## Tb2O2Te [I4/mmm, No. 139], (101) facet, 7.4 Å thick layer
HSE03 results
largest atomic spin magnetic moment: 5.902 μ_B

## Hf3Sb [I-4, No. 82]
DFT-HSE06 results
electronic DOS in a window of about ±0.4 eV centered on the Fermi energy: 0.463 states/eV per atom

## Ni3Ti5 [Im-3m, No. 229]
DFT (LDA) results
calculated energy gap: 0.00 eV

## TiRb2F5 [Immm, No. 71], (010) facet, 9.5 Å thick layer
MACE-MPA-0 (machine-learned potential) results
E_surf: 0.42 J/m²

## Al3Ga2Zn2 [C2/m, No. 12], (100) facet, 22.8 Å thick layer
DFT (LDA) results
remark: doubtful: it includes the strain energy of another functional's geometry
E_surf: 0.93 J/m²

## InAl3As3Sb [P1], neutral Al vacancy (next to 3 As and 1 Sb), 32-atom cell, from the pure elements
DFT-HSE06 results
remark: doubtful: it includes the strain energy of another functional's geometry
energy of formation: 4.48 eV

## CuTa5 [C2/m, No. 12], (110) facet, 9.6 Å thick layer
DFT-r2SCAN results
electronic DOS in a window of about ±0.2 eV centered on the Fermi energy: 0.858 states/eV per atom

## Pt2TiHfSe8 [C2, No. 5], isolated sheet, 1 monolayer
HISS results
calculated E_g (direct): 1.732 eV

## Ti2CoNiSi2 [Pmc21], (010) surface, 6.9 Å film
MACE-MPA-0 (machine-learned potential) results
E_surf: 2.54 J/m²

## TiPd7Cu4 [P-3m1], In substituting for Pd (next to 4 Cu, 7 Pd and 3 Ti), 3.57% In
r2SCAN+SOC results
electronic DOS in a window of about ±0.4 eV centered on the Fermi energy: 0.568 states/eV per atom

## CdPb4S3Se2 [I4mm, No. 107]
DFT-HSE06 results
calculated E_g (direct): 1.090 eV

## PdCo6Fe [P3m1, No. 156], (11-20) facet, 6.3 Å thick layer
HSE12 results
remark: doubtful: the run may have ended in a false, metastable or unconverged electronic or spin state
electronic DOS in a window of about ±0.2 eV centered on the Fermi energy: 0.120 states/eV per atom
spin polarization near the Fermi level: 65.49 %

## PdPtSc2, thin (110)-oriented layer, ~9 Å thick, outermost Pd replaced by Li
mBEEF results
electronic DOS in a window of about ±0.2 eV centered on the Fermi energy: 0.806 states/eV per atom

## Mo3CrC4 [Imm2], (100) surface, 4.3 Å film
DFT-PBEsol results
E_surf: 3.69 J/m²

## SnPb2CdS4 [P4/mmm]
PET-MAD-S 1.6 (machine-learned potential) results
mean atomic volume: 24.8 Å³ per atom

## MgHgS2, (010) film, about 9 Å thick (on the ordered crystal's own axes), with Zn for the outermost Hg
HISS+SOC results
electron affinity χ: 3.66 eV

## GaKH2 [Cmcm, No. 63], (001) facet, 18.0 Å thick layer
DFT-r2SCAN results
remark: doubtful: the gap is so narrow that the bands may be crossed or inverted
calculated energy gap: 0.08 eV

## BaSeP2O8 [C2/m]
DFT-PBEsol results
K_0: 63 GPa

## Sc3Zr [P63/mmc], (0001) surface, 7.6 Å film
DFT-r2SCAN results
calculated energy gap: 0.00 eV

## Mn2Sc2CSi2 [I4/mmm, No. 139], (100) facet, 5.7 Å thick layer
DFT-PBEsol results
E_surf: 1.98 J/m²

## Au4Rh [I4/m, No. 87], (110) facet, 13.5 Å thick layer
DFT-r2SCAN results
average nearest-neighbor distance: 2.795 angstrom
vertical distance between the film's topmost and bottommost nuclei: 12.38 angstrom
shortest interatomic contact: 2.745 angstrom

## Ta2Hf2TeS3Se4 [Cm, No. 8]
r2SCAN+D3(BJ) results
mean S–neighbor distance (3 nearest neighbors): 2.497 angstrom
mean Te–neighbor distance (3 nearest neighbors): 2.821 angstrom

## CoIr2Sc3 [P-3m1, No. 164], (10-10) facet, 3.9 Å thick layer
HISS results
electronic DOS in a window of about ±0.2 eV centered on the Fermi energy: 0.329 states/eV per atom
spin polarization near the Fermi level: 12.04 %
largest atomic spin magnetic moment: 1.759 μ_B

## double perovskite IrZnLa2O6, (010) facet, 5.7 Å thick layer
r2SCAN+D3(BJ) results
electron affinity χ: 4.27 eV